First-principles data

At the r2SCAN level, an isolated Te impurity in TiTaC2 in P4/mmm, #123 shows a solution energy of Te on the C site of 5.58 eV, an enthalpy of solution of Te substituting for C at the solubility limit of 6.17 eV and a volume change per Te atom substituting for C of 20.2 Å3.